Crystal  Symmetry  Case  Method  DOS near EF (about ±0.2 eV) [states/eV per atom]
Cd1 Pb1 S1 Se1  Pmm2, #25  on the lattice of PbMgSSe  AM05  0.065